First-principles data

Np2CuLi3Se6 (C2/m, #12); HSE; theoretical least direct gap: 1.57 eV
RbNaRu2O8 (P2/c); r²SCAN; theoretical least direct gap: 0.13 eV
C13H14Br2 (P-1, #2); HSE; theoretical least direct gap: 5.28 eV; theoretical band gap with spin-orbit coupling: 5.28 eV
Sb3O4F (Cc, #9); HSE; theoretical least direct gap: 3.81 eV; theoretical band gap with spin-orbit coupling: 3.62 eV; theoretical least direct gap with spin-orbit coupling: 3.77 eV
MgV2O10P2 (P1, #1); r2SCAN+U; theoretical least direct gap: 1.01 eV
IrInSr2O6 (P2_1/c, #14); HSE; theoretical least direct gap: 1.51 eV
AgNd4LiO8 (Cmmm, #65); HSE (remark: 4f levels left out); theoretical least direct gap: 2.47 eV
C15H20N4 (C2/m, #12); HSE; theoretical least direct gap: 3.75 eV; theoretical band gap with spin-orbit coupling: 3.70 eV
C10H3Cl6NO (P2_1, #4); r2SCAN+rVV10; theoretical least direct gap: 3.15 eV
C5H7NO (P2_1/c, #14); r2SCAN+rVV10; theoretical least direct gap: 3.58 eV
Rb2BiMoO8P (Ibca, #73); HSE; theoretical least direct gap: 4.91 eV; theoretical band gap with spin-orbit coupling: 4.42 eV; theoretical least direct gap with spin-orbit coupling: 4.56 eV
ZnCuP2O7 (P2_1/c, #14); HSE; theoretical least direct gap: 4.29 eV